| formula | symmetry | case | method | remark | result |
|---|---|---|---|---|---|
| Ta2Mo2C3 | C2/m | (001) surface, ending in Mo over C | r2SCAN | - | outer atoms move out from slab middle (Mo) -0.27 Å |
| cubic Bi2Sn2O7 | - | - | r2SCAN | - | energy above hull 22 meV/atom; cohesive energy 4.43 eV/atom; density 8.50 g/cm³; formation energy with spin-orbit coupling -1.511 eV/atom |
| CuScHfSe4 | Imma | Al on Hf's site | HSE06 | - | transition level above valence band (0/-1) 0.00 eV; transition level below conduction band (0/-1) 0.59 eV |
| triclinic WO3 | P-1 | N on O's site, site 2i at 0.22 0.03 1.01 | r2SCAN with HSE06 band edges | - | unpaired electrons (charge +1) 2; unpaired electrons (charge -1) 0.00 |
| Ba2P7Br | P21/m | (100) surface, ending in Ba over Br, from the bulk band edges | HSE06 | - | ionization energy 4.20 eV |
| vulcanite CuTe | - | neutral Te monovacancy, Te-rich growth conditions | r2SCAN+rVV10 | - | defect formation energy 1.33 eV |
| rhombohedral YOF | - | W interstitial | DD-RSH-CAM | further charges may be stable | emission width at 300 K (electron capture at charge +3) 0.64 eV |
| Sc6IrO12 (scandium iridium oxide) | R-3, No. 148 | (10-11) facet, terminated by 2 O, with Sc beneath | r2SCAN | - | tensile surface stress averaged over directions -1.8 N/m |